Formula  Space group  Theory  Bulk modulus [GPa]  expt.
chalcopyrite cadmium silicon diphosphide  -  r²SCAN+rVV10  86  bulk modulus = 97 GPa (chalcopyrite)
Ni$_6$RuZn  I4$_1$/amd  r²SCAN  218  -